Task: estimate the ωB97M-V/SMD//B3LYP-D4 with no outer waters result for aqueous [FeBr(H2O)5]⁺ (octahedral, quintet).
Answer: Fe-Br bond order (Wiberg) 0.34, Fe–Ow Wiberg bond index (min) 0.13 and largest Fe–water Wiberg bond order 0.15